First-principles data

In the lab, undoped GeO2 (rutile, P42/mnm) shows a band gap of 4.68 eV. When Te at the Ge position in argutite (GeO2) (25% Te-doped) is calculated with BEEF-vdW, the calculated largest eigenvalue gap in the neighborhood of the Fermi level is 0.331 eV and the calculated electronic gap between occupied and empty levels is 0.331 eV.
We ran PBEsol+D3(BJ) on a 2D slab of As (P-3m1, No. 164) (2-layer slab) and found that its CBM depth below vacuum is 4.00 eV.
When Fr3KCl4 (Cmmm, No. 65) is calculated with PET-MAD-S 1.6+D3(BJ) (machine-learned potential), the formation energy is -2.18 eV per atom.
When the (110) surface of SnS2 (I-42d, No. 122) (6.1 Å thick film) is calculated with sX-LDA (remark: doubtful: it includes the strain energy of another functional's geometry), the surface energy σ is 0.37 J/m2.
When AuSn4 (I4_1/a, No. 88) is calculated with optB86b-vdW, the density of electronic states g(E) within roughly 0.2 eV on either side of the Fermi level is 0.505 states/eV per atom.
When Sn at the Bi position in BiAlF6 (R-3, No. 148) (substitution level 1/4) is calculated with r²SCAN, the calculated largest eigenvalue gap in the neighborhood of the Fermi level is 2.876 eV and the calculated electronic gap between occupied and empty levels is 0.721 eV.
We ran LDA on BaSr2Al2SnO9 (P-3m1, No. 164) (remark: doubtful: it includes the strain energy of another functional's geometry) and found that its formation energy is -2.80 eV per atom.
When the (100) surface of MoIr8 (I4/mmm, No. 139) (16.3 Å thick film) is calculated with GGA-PBEsol, the surface energy σ is 3.43 J/m2.